DFT results

formula; case; theory; remark; migration energy barrier to a distance of 10 Å, referenced to the lowest site [eV]
interstitial W atom in normal-density a-SiO2 generated by bond switching; charge: +1, configurational average over supercells; r2SCAN; "not checked against measurements; the glass is a bond-switching model; a lower path may be missing; an electronic state is unsure"; 2.30
extra Y atom in porous organosilicate dielectric (SiCOH) with 2 CH3 : 3 Si; charge: +1, configurational average over supercells; r2SCAN+rVV10 on r2SCAN geometries; "not checked against measurements; the glass is a bond-switching model; a saddle is unconfirmed; a lower path may be missing"; 5.08
interstitial La in a-SiCN:H with 21 at.% H; charge: +1, configurational average over supercells; DD-PBE0 on r2SCAN geometries; "not checked against measurements; the glass is a bond-switching model; the guest binds to a flaw of the glass in some cells; a lower path may be missing; the glass settles at the lowest site, which raises the barrier"; 4.32
interstitial Rh in amorphous SiBCN containing 8% H; charge: +1, configurational average over supercells; DD-PBE0 on r2SCAN geometries; "not checked against measurements; the glass is a bond-switching model; the guest binds to a flaw of the glass in some cells; charge or spin leaves the guest in some cells; a saddle is unconfirmed"; 3.25
an extra Cr atom in amorphous InGaZnO4; charge +3, mean over cells; PBEsol on r2SCAN geometries; "not checked against measurements; a learned potential made the glass; an electronic state is unsure"; 2.88
added Fe atom in a-Si3N4; charge: 0, configurational average over supercells; r2SCAN+rVV10 on r2SCAN geometries; "not checked against measurements; a learned potential made the glass; charge or spin leaves the guest in some cells; the guest binds to a flaw of the glass in some cells; an electronic state is unsure; a lower path may be missing"; 2.94
an extra La atom in porous organosilicate glass (SiCOH) with two methyl groups to three Si; charge +1, mean over cells; r2SCAN; "not checked against measurements; the glass is a bond-switching model; a lower path may be missing; a saddle is unconfirmed"; 3.12
added Li atom in a-TiSi2O6; charge: +1, configurational average over supercells; r2SCAN; "not checked against measurements; a learned potential made the glass"; 0.79
interstitial Al impurity in a-Si:H with hydrogen concentration of 10 at.%; charge: +1, configurational average over supercells; DD-PBE0 on r2SCAN geometries; "not checked against measurements; a learned potential made the glass; an electronic state is unsure; a saddle is unconfirmed; may be too low, as a lower state was found; a lower path may be missing"; 1.70
interstitial Ga in a-SiCN:H with 21 at.% H; charge: 0, configurational average over supercells; PBEsol on r2SCAN geometries; "not checked against measurements; the glass is a bond-switching model; the guest binds to a flaw of the glass in some cells; charge or spin leaves the guest in some cells"; 2.45
an extra Ru atom in amorphous CaMgSi2O6; charge 0, mean over cells; r2SCAN; "not checked against measurements; a learned potential made the glass"; 2.50
an extra Zr atom in amorphous HfO2; charge +4, mean over cells; DD-PBE0 on r2SCAN geometries; "not checked against measurements; a learned potential made the glass; a saddle is unconfirmed; a lower path may be missing"; 5.88
added Mo atom in a-La2Si2O7; charge: +4, configurational average over supercells; r2SCAN+rVV10 on r2SCAN geometries; "not checked against measurements; a learned potential made the glass; a saddle is unconfirmed; a lower path may be missing"; 5.96
an extra Co atom in amorphous TiSi2O6; charge 0, mean over cells; r2SCAN+rVV10 on r2SCAN geometries; "not checked against measurements; a learned potential made the glass; charge or spin leaves the guest in some cells"; 0.97
an extra Sb atom in amorphous La2O3; charge +3, mean over cells; r2SCAN; "not checked against measurements; a learned potential made the glass; a saddle is unconfirmed; a lower path may be missing; the glass settles at the lowest site, which raises the barrier"; 7.18
an extra Ru atom in amorphous SrTiO3; charge 0, mean over cells; r2SCAN; "not checked against measurements; a learned potential made the glass; a lower path may be missing"; 2.88